Calculated properties

* Ga7InP5As3 (space group No. 8): GGA-PBEsol (remark: doubtful: it includes the strain energy of another functional's geometry) ΔEf -0.32 eV/atom
* Ti2SnSrO6 (space group No. 123): LDA (remark: doubtful: it includes the strain energy of another functional's geometry) ΔEf -3.15 eV/atom
* Ti2PbSrO6 (space group No. 107): r²SCAN (remark: doubtful: it includes the strain energy of another functional's geometry) ΔEf -3.03 eV/atom
* Zr2SnSrO6 (space group No. 123): SevenNet-l3i5 (machine-learned potential) ΔEf -2.72 eV/atom